First-principles data

When Sr6Te2SeI6 [C2/m] is calculated with HSE06+D3, the mixing enthalpy with respect to R-3m Sr2TeI2 and R-3m Sr2SeI2 is 4.874 meV per atom.